Calculated properties

Crystal & Method & Remark & Molar reaction enthalpy ΔrH at T = 298 K [kJ/mol] \\
\hline
gas-phase ligand-exchange reaction CuI + BH3 → CuH + BH2I & PBE0-D3(BJ)//ωB97X-D3(BJ) & not checked against measurements & 84.7 \\